Simulation summary

tetragonal SrBa2NAs [P4/mmm] | PET-MAD-S 1.6+D3(BJ) (machine-learned potential) (remark: without LO-TO splitting) | highest optical phonon frequency at Γ 198 cm⁻¹
orthorhombic TiAgNaRb2Se4 [C222] | r²SCAN (remark: without LO-TO splitting) | highest optical phonon frequency at Γ 332 cm⁻¹
BaSe3 [Cmcm] | r²SCAN (remark: without LO-TO splitting) | highest optical phonon frequency at Γ 275 cm⁻¹
Li2CdSn [F-43m] | r²SCAN (remark: without LO-TO splitting) | highest optical phonon frequency at Γ 283 cm⁻¹
orthorhombic PbMn4Ba2Ge3 [Amm2] | r²SCAN (remark: doubtful: it relaxed to a cell whose proportions differ from the given one's by over 8%; without LO-TO splitting) | highest optical phonon frequency at Γ 223 cm⁻¹
Ni8AgAu [P2/m] | GGA-PBEsol (remark: without LO-TO splitting) | highest optical phonon frequency at Γ 305 cm⁻¹
CaLaNi2As2 [P-3m1] | GGA-PBEsol (remark: without LO-TO splitting) | highest optical phonon frequency at Γ 261 cm⁻¹
C40 titanium disilicide | LDA (remark: without LO-TO splitting) | highest optical phonon frequency at Γ 395 cm⁻¹
Hf2TaN [Cmmm] | HSE06 (remark: without LO-TO splitting) | highest optical phonon frequency at Γ 679 cm⁻¹
tetragonal LuBaO2Cl [P4mm] | PET-MAD-S 1.6+D3(BJ) (machine-learned potential) (remark: without LO-TO splitting) | highest optical phonon frequency at Γ 455 cm⁻¹
MgPtPd2 [P4/mmm], -1% biaxial strain in the (001) plane | r²SCAN (remark: without LO-TO splitting) | highest optical phonon frequency at Γ 265 cm⁻¹
rhombohedral ordered Mg0.4Cd0.6S [R3m] | GGA-PBEsol (remark: without LO-TO splitting) | highest optical phonon frequency at Γ 383 cm⁻¹
Ru2AlP [P4/mmm] | vdW-DF2 (remark: without LO-TO splitting) | highest optical phonon frequency at Γ 376 cm⁻¹
tetragonal BiCa4Te2Br [I4/mmm] | GGA-PBEsol (remark: without LO-TO splitting) | highest optical phonon frequency at Γ 183 cm⁻¹
La10PN [P2/m] | PET-OMAD-S (machine-learned potential) (remark: without LO-TO splitting) | highest optical phonon frequency at Γ 307 cm⁻¹
tetragonal Hg2CuBS4 [I-4] | GGA-PBEsol (remark: without LO-TO splitting) | highest optical phonon frequency at Γ 615 cm⁻¹
tetragonal VCu2AgSe4 [P-42m] | PET-MAD-S 1.6 (machine-learned potential) (remark: without LO-TO splitting) | highest optical phonon frequency at Γ 331 cm⁻¹
trigonal TiCrSiC3 [P3m1] | MACE-MPA-0 (machine-learned potential) (remark: without LO-TO splitting) | highest optical phonon frequency at Γ 620 cm⁻¹
CrB-type scandium monosilicide | CHGNet 0.3.0 (machine-learned potential) (remark: without LO-TO splitting) | highest optical phonon frequency at Γ 331 cm⁻¹
cubic CuCoRhTa [F-43m] | PET-OMat-S (machine-learned potential) (remark: without LO-TO splitting) | highest optical phonon frequency at Γ 217 cm⁻¹
trigonal CaRbSbCl6 [P312] | HISS+SOC (remark: without LO-TO splitting) | highest optical phonon frequency at Γ 256 cm⁻¹
monoclinic TiMgLi2Se4 [P2/m], constrained to the Li2MgZrSe4 lattice | GGA-PBEsol (remark: without LO-TO splitting) | highest optical phonon frequency at Γ 299 cm⁻¹
Li3Cl2At [Imm2], -2.4% biaxial strain in the (001) plane | GGA-PBEsol (remark: without LO-TO splitting) | highest optical phonon frequency at Γ 391 cm⁻¹
monoclinic N2SeS2O2 [C2/c], P = 0.5 GPa | rVV10 (remark: without LO-TO splitting) | highest optical phonon frequency at Γ 1119 cm⁻¹